DFT results

C on O's site next to Sn on Hf's site in monoclinic HfO2 [P21/c] (charge +1, spin 1/2, on the O site with 3 Hf at a mean 2.08 Å, about C1 symmetry, nucleus: Hf with 7 O at 2.04 to 2.25 Å, 3.07 Å from the atom with the most spin) was studied in DD-PBE0 on HSE06 geometries (remark: this charge is never the stable one), where its site spin magnetisation (Voronoi-cell integration) equals 0.007 electrons. Within PBEsol on HSE06 geometries, W incorporated on the Zr sublattice (WZr) in monoclinic ZrO2 [P2_1/c, No. 14] (charge -1, spin 3/2, about C1 symmetry, nucleus: Zr with 7 O at 2.05 to 2.27 Å, 3.18 Å from the atom with the most spin) is found to have a site spin magnetisation (Voronoi-cell integration) of 0.021 electrons. Within r2SCAN on HSE06 geometries, Pt at an interstitial site (Pt(i)) in 4H-SiC (4H polytype, charge +1, spin 1/2, about C1 symmetry, nucleus: C with 3 Si at 1.79 to 2.17 Å and 1 Pt at 1.93 Å, with the most spin) is found to have a site spin magnetisation (Voronoi-cell integration) of 0.491 electrons. Within PBEsol on HSE06 geometries, an In–Se defect pair (InSi–SeSi) in Si (charge 0, spin 1/2, about C3v symmetry, nucleus: Si with 4 Si at 2.35 to 2.36 Å, 3.86 Å from the atom with the most spin, mean of 3 alike) (remark: probably depends on the cell's size) is found to have a site spin magnetisation (Voronoi-cell integration) of 0.009 electrons.